DFT results

With HSE, we obtain for CsZnGaTe$_3$ (No. 15) a calculated energy band gap of 2.10 eV.

With r2SCANh, we obtain for Rb$_4$NaLu$_3$Ta$_2$O$_{12}$ (No. 17) a calculated energy band gap of 4.91 eV.

With HSE, we obtain for Na$_3$PdH$_5$ (No. 127) a calculated energy band gap of 3.40 eV.

Calculations on ZnIn2SnO6 (R3) with r²SCAN yield a calculated energy band gap of 1.89 eV.